First-principles data

Formula; Symmetry; System; Functional; Remark; Result
Ni(tmeda)Cl2 adsorbed on Ni/Si-terminated NiSi(111) precovered with 5.2 CH3 per nm²; -; 1.54 nm² cell, tmeda: tetramethylethylenediamine; rev-vdW-DF2; this method missed its lab check on clean surfaces; energy of adsorption (negative = exothermic) -0.61 eV
wurtzite GaN; P63mc; Al on Ga's site next to Mn on Ga's site, charge 0, spin 2, about Cs symmetry, nucleus: Ga with 4 N at 1.95 Å, 3.18 Å from the atom with the most spin, mean of 2 alike; hybrid DFT (HSE06); the isotropic part lacks core polarization; "isotropic hf interaction constant a of ⁶⁹Ga 14.7 MHz; axial hyperfine coupling constant b of ⁶⁹Ga (with A∥ = a + 2b) 0.85 MHz"
interfacial Nb in the Cu(111)/bcc-Ta(110) coincidence-lattice supercell; -; areal solute density 1/0.78 nm⁻², commensurate 14:10 surface cells, θ = 10.2°, ε(Ta) = 3.1%, -2.7%; DFT-PBEsol; "the same calculation in r2SCAN missed its lab check; an idealized interface, with no sites tried inside the Ta; the conductor would break within itself first"; change in ideal work of separation per segregant atom, Rice-Wang thermodynamic model, segregant on the Cu fracture surface (negative if embrittling) 0.58 eV
macedonite (lead titanate); -; arsenic substitutional on oxygen (AsO), Wyckoff 1b site, 1-fold coordinated by Ti, mean neighbour distance 1.76 Å; DFT (r2SCAN); -; "r_min(As–O), charge state q = +7 1.79 Å; off-center distance of the As dopant, charge state +7 2.42 Å"
one Pb atom on free-standing monolayer InSe with one Se vacancy in the upper face; -; -; r2SCAN+rVV10; "not checked against measurements; assumes that the spin changes freely"; "energy barrier for penetration through the sheet from above, measured from the landing site 1.76 eV; permeation barrier through the sheet from the lower side, relative to the adsorption site where the atom lands 1.21 eV"
porous low-k organosilicate glass (SiCOH) with two methyl groups per three Si atoms (simulated as Si27C18O45H54); -; reaction Si-CH3 + CH3OH → Si-OCH3 + CH4 of one molecule with one Si-CH3 bond, transition state of attack on Si bonded to 3 O and 1 C, at one 1.84 Å bond chosen for a low-energy TS, the leaving C linked to 3 H and 1 Si with angles of 111°, 111° and 112° to that bond; r2SCAN+rVV10; the glass is a bond-switching model; "Bader atomic charge Q of the attacked silicon centre 3.20 e; leaving C Bader charge -0.57 e; Bader charge q of the O from the incoming molecule -1.34 e; AIM charge on the hydrogen atom being transferred 0.57 e"
gaseous CrO2(OH)(OtBu); -; name: (tert-butoxo)(hydroxo)dioxochromium; r2SCAN-D4//ωB97X-D3(BJ); "not checked against measurements; the double hybrid and the other functionals disagree; the ion is at best metastable"; adiabatic IP 9.51 eV
monoclinic zirconia; -; silicon substitutional on zirconium neighboring an interstitial hydrogen atom (Si_Zr–H_i), charge 0, spin 1/2, about C1 symmetry, nucleus: Si with 3 O at 1.63 to 1.66 Å and 1 Zr at 2.87 Å, part of the defect and with the most spin; DD-PBE0 on HSE06 geometries; this charge is never the stable one; net spin within the atom's Voronoi cell 0.387 electrons
clean Si(001)-2×1, with its top layer of P; -; neutral In atom on Si's site, 2.36 nm² cell; HSE06-D3(BJ)//r2SCAN+rVV10; "r2SCAN+rVV10 missed its lab check; includes a rearrangement of the surface; its electronic state is in doubt"; segregation energy L9 → L3 (under a dimer row), negative if segregation is favoured 0.20 eV
gallium zinc oxide (amorphous, 5 Ga per 1 Zn); -; "O atom (bonded to 2 Ga and 1 Zn; 2.91 Å from the defect) at an O vacancy with one H 3.9 Å away (charge -1; as H on metal; the missing O was bonded to 2 Ga and 2 Zn; the metals nearest to the vacant site are Ga at 1.4 Å, Ga at 1.7 Å, Ga at 2.1 Å, Ga at 3.0 Å and Ga at 3.6 Å)"; DFT (r2SCAN); "such values missed their lab check; a learned potential made the glass; metals trap two of the electrons"; "¹⁷O quadrupolar coupling constant C_Q 4.12 MHz; quadrupole asymmetry parameter η 0.49"
the reaction SiHCl3* → SiCl3* + H* on Ru/Si-terminated CsCl-type RuSi(110) precovered with 14.4 Si per nm²; -; 0.97 nm² cell; harmonic transition-state theory on rev-vdW-DF2; this method missed its lab check on clean surfaces' barriers; "lg(k_fwd/s⁻¹) at 200 °C 4.4; lg(k_fwd/s⁻¹) at 300 °C 5.7; lg(k_fwd/s⁻¹) at 400 °C 6.6; base-10 logarithm of the reactive sticking coefficient at 300 °C -7.0"
amorphous indium gallium zinc oxide with an atomic ratio of In:Ga:Zn = 3:1:1; -; "Ga atom (bonded to 4 O; 3.98 Å from the defect) at an O vacancy with one H 3.4 Å away (charge -1; as H on metal; the missing O was bonded to 2 In, 1 Ga and 1 Zn; the metals nearest to the vacant site are In at 1.9 Å, In at 1.9 Å, In at 2.5 Å, Zn at 2.5 Å and Ga at 3.3 Å)"; DFT (r2SCAN); "not checked against measurements; a learned potential made the glass; metals trap two of the electrons, and in HSE06 such forms are almost never as stable as charge +1; without the cell's charged background, about 0.2 eV higher per unit of positive charge; with the core hole its sign may differ"; "initial-state contribution to the Ga 1s binding energy shift from the average over Ga atoms in the defect-free film -0.21 eV; initial-state Ga 1s core-level binding energy shift relative to the same atom in the defect-free structure -0.13 eV"
θ-alumina; -; hafnium substitutional on aluminum neighboring a hafnium substitutional on aluminum (HfAl–HfAl), defect charge +1, electron spin 1/2, sites Al (CN 6, ⟨Al–O⟩ = 1.93 Å) and Al (CN 6, ⟨Al–O⟩ = 1.93 Å), point symmetry close to Cs; PBEsol on HSE06 geometries; -; "N↑ − N↓ summed over all Al atoms 0.03 electrons; N↑ − N↓ summed over all Hf atoms 0.67 electrons; N↑ − N↓ summed over all O atoms 0.30 electrons"
gaseous MoCp2Me; -; name: bis(cyclopentadienyl)(methyl)molybdenum; binary-encounter-Bethe (BEB) theory on G0W0 levels//ωB97X-D3(BJ); not checked against measurements; "σ_ion (total, electron impact, 8 eV) 0.954 Å²; σ_ion (total, electron impact, 10 eV) 2.53 Å²; σ_ion (total, electron impact, 12 eV) 4.86 Å²; σ_ion (total, electron impact, 15 eV) 9.19 Å²; σ_ion (total, electron impact, 20 eV) 16.7 Å²; σ_ion (total, electron impact, 30 eV) 27.0 Å²"
hydrogen-covered germanium (001) 2×1 surface; -; "reaction SiH3CH3(g) + H* → SiH2CH3* + H2(g) (exchange with a surface group; the two bonds swap partners) at a surface Ge atom, 2.56 nm² simulation cell"; rev-vdW-DF2//r2SCAN+rVV10; not checked against measurements; "activation barrier relative to the adsorbed state 2.14 eV; ETS − E(separated reactants) 1.90 eV; reverse barrier from the adsorbed products 2.31 eV; overall energy barrier including desorption (largest rise from any state to a later one) 2.14 eV"
baddeleyite-type hafnium oxide; -; indium substitutional on hafnium neighboring a lutetium substitutional on hafnium (InHf–LuHf), spin-polarized, total moment 1 μB at charge state -1 and 0 μB at charge state -2, not the lowest-energy structure but a metastable one at charge state -1; HISS + one-dimensional multiphonon theory with HSE06 coupling; "one charge is never the lowest (negative U); the pair isn't bound at some charges; the host also self-traps holes; from an extrapolated curve; near or past the s-wave limit, so it only shows fast capture; such values missed their lab check badly, and real capture can be far faster"; hole trapping cross-section at 300 K, direct multiphonon mechanism, trap charge -2 before capture 6.4e-12 cm²
MFM capacitor at V = 0 (film: Pca21 ZrO2 (001), both electrodes: W (110)); -; 8 cation planes thick, bcc W strained to fit the film, abrupt single-domain model, polarization counted from cubic fluorite, with 1/2 N added for each outermost cation at its top interface, at the bottom electrode; PBEsol with a finer k-mesh on r2SCAN+rVV10 geometries; "the same calculation in r2SCAN+rVV10 missed its lab check; includes any change in the interface's bonding"; electron barrier change ΔΦn upon polarization switching (away from the electrode minus toward it) -0.34 eV
Au; Fm-3m; N trapped at a vacancy, vacancies in equilibrium, under 1 bar each of NH3 and H2, if no compound forms; RPBE on rescaled r2SCAN geometries; not checked against measurements; "common logarithm of the equilibrium N-to-host atom ratio in solid solution at 100 °C -61.6; common logarithm of the equilibrium N-to-host atom ratio in solid solution at 400 °C -33.0; common logarithm of the equilibrium N-to-host atom ratio in solid solution at 800 °C -19.6"
one F atom on free-standing graphene with a 21.8° tilt boundary of pentagons and heptagons; -; -; transition-state theory on HSE06-D3(BJ) on r2SCAN+rVV10 geometries; "not checked against measurements; bonds of the sheet break open; the atom probably desorbs more easily than it passes; rough, by a factor of ten or more; no tunnelling"; "log10 of the jump frequency in s⁻¹ from the landing site over the through-membrane barrier at 25 °C -77.4; log10 of the jump frequency in s⁻¹ from the landing site over the through-membrane barrier at 400 °C -27.4"
CH3C(O)2CHC(CH)O_ads on iridium (100); -; -; r2SCAN+rVV10//rev-vdW-DF2; the same calculation in rev-vdW-DF2 missed its lab check; E_form (ref. CH4(g), H2O(g), H2(g)) 5.18 eV
α-cristobalite SiO2(101) with 4.9 single silanols per nm²; -; "C atom (bonded to H, 2 C and Sr; one of 10 alike) of intact adsorbed SrCp2, coverage 0.61 per nm²"; r2SCAN ΔSCF on r2SCAN+rVV10 geometries; not checked against measurements; "core-level C 1s binding-energy shift (relative to C bonded to H, 2 C and Sr in gaseous SrCp2) -1.15 eV; initial-state part of the C 1s shift (relative to C bonded to H, 2 C and Sr in gaseous SrCp2) -0.43 eV; final-state (screening) part of the C 1s shift (relative to C bonded to H, 2 C and Sr in gaseous SrCp2) -0.72 eV"
hexagonal TaN (tantalum nitride); P-6m2, No. 187; brittle cleavage along a (10-10) sheet of O solutes occupying N lattice sites, WC-type lattice, O density 2.95 nm⁻² or 1 in 4 primitive plane cells, charge-neutral cell, cut between atomic layers 1.70 Å apart, exposing N on one side and Ta on the other; DFT (r2SCAN); r2SCAN probably overstates the clean faces' magnetism; "tensile stress across the cleavage plane when rigidly opened by 0.25 Å 45.0 GPa; tensile stress across the cleavage plane when rigidly opened by 0.45 Å 56.6 GPa; tensile stress across the cleavage plane when rigidly opened by 0.52 Å 57.3 GPa; tensile stress across the cleavage plane when rigidly opened by 0.65 Å 55.1 GPa; tensile stress across the cleavage plane when rigidly opened by 0.9 Å 40.9 GPa; tensile stress across the cleavage plane when rigidly opened by 1.4 Å 9.48 GPa"
tetragonal rutile tin dioxide; -; Re dopant on a Sn site, in its lowest form at each charge; hybrid DFT (HSE06); "the supercell may bias an open shell's anisotropy; not checked against measurements"; "biaxial strain coefficient of the formation energy, (001) plane, tensile strain positive, charge state q = 0 41 meV/%; formation energy change per unit tensile strain under [100] uniaxial stress, defect charge 0 9 meV/%"
As_Si at the coincidence interface of Pnma NiSi(010) with a graphene bilayer; -; solute density one per 1.13 nm², 4:21 coincidence cell, 12.6° rotation, graphene strained by 2.4% and 1%; RPBE+D4; "not checked against measurements; an idealized interface, with no sites tried inside the graphene"; min E_seg vs. substitutional solute in bulk NiSi (E_seg < 0: segregation favored) -1.36 eV
splitting of the Ge–N bond of GeF3-NHGe(OH)3 (a molecular model of the oxidised surface of germanium nitride) on reaction with H3PO4 in water; -; 3 added explicit waters, c(etchant) = 1 mol/L, along the associative path; ωB97M-V/C-PCM//B3LYP-D4; this method missed its lab check; "relative Gibbs energy of intermediate 4 (adduct, 25 °C, separated reactants taken as zero) -79.5 kJ mol⁻¹; ΔG(TS5, Ge-N breaking) at 25 °C relative to separated reactants -14.6 kJ mol⁻¹; relative Gibbs energy of the post-reaction complex (25 °C, separated reactants as zero) -31.6 kJ mol⁻¹"
an O vacancy with added F near the interface of amorphous La2O3 on amorphous SiO2; -; 6.1 Å into the amorphous La2O3 from interface 1; hybrid DFT (HSE06); "one site in one model; shallow levels aren't counted; includes a wider rearrangement of the stack"; "stable charge state at the VBM of amorphous La2O3 3 e; stable charge q with the Fermi energy at the amorphous La2O3 conduction-band edge 1 e"
reaction TiCpCl3* → Ti(cyclo[CCHCHCHCH])Cl3* + H* on Al-terminated Al3Ti(110) precovered with 8.6 Cl per nm²; -; periodic surface cell of 1.4 square nanometres; rev-vdW-DF2; "the surface itself rearranges; the layer rearranges into a higher form than its reference, and a lower one may exist; may include a further rebuilding of the surface; the layer is metastable"; "dTS(C-H), breaking bond 1.49 Å; magnitude of the imaginary vibrational wavenumber at the saddle point, slab kept rigid 1246 1/cm; net QTAIM charge on the adsorbate in the transition state -0.90 e; ZPE correction to the forward barrier -0.18 eV"
2×1-reconstructed clean Ge(001); -; "reaction SiH4(g) → SiH3* + H* (dissociative adsorption; SiH3 goes to the Ge atom and H to the B atom) at the two atoms of one dimer (bare Ge and bare B), 2.56 nm² simulation cell"; r2SCAN+rVV10; -; zero-point vibrational contribution to the energy of reaction, with the separated reactants as the zero of energy and the product as the final state 0.08 eV
an As vacancy with added H near the interface of Al2O3 on In-terminated InAs(001); -; 2.0 Å into the InAs from interface 1, the upper cation-terminated (001) face of InAs against Al2O3; hybrid DFT (HSE06); "one site in one model; its depth differs with its charge; this method missed its lab check"; isotropic In-115 hyperfine coupling constant of the atom with the largest spin density, charge state +1 7424.2 MHz
cleavage of the Si–N bond of the silicon nitride cluster model Si(NH2)3-NH2 by NH3 in aqueous solution; -; 3 added explicit waters, c(etchant) = 1 mol/L, along the associative path; B3LYP-D4/C-PCM; "this method missed its lab check; ωB97M-V's Si-N barriers are far below those from measured etch rates"; ΔG at 25 °C from the lower to the upper of the two points defining the ωB97M-V barrier 74.2 kJ mol⁻¹
InGaZnO4 (amorphous, quench rate = 3 K/ps); -; "O atom (bonded to 3 In and 1 Zn; 3.21 Å from the defect) at an O vacancy (charge 0; the missing O was bonded to 1 In, 1 Ga and 1 Zn; nearest metals Ga at 1.6 Å, Zn at 1.6 Å, In at 1.9 Å, Ga at 3.5 Å and Ga at 3.6 Å)"; LAK on r2SCAN geometries; "such values missed their lab check; a learned potential made the glass"; ¹⁷O quadrupolar coupling constant C_Q 2.60 MHz
trigonal Ta2N (ditantalum nitride); P-31m, No. 162; C at a vacancy trap on the N sublattice, most stable of the inequivalent N sites, C next to 6 Ta, N vacancy formation counted, C source CH4 → H2, removed N referenced to pure N; PBEsol on rescaled r2SCAN geometries; not checked against measurements; "dissolution energy neglecting zero-point vibrations 2.31 eV; E_sol incl. r2SCAN ZPE 1.78 eV"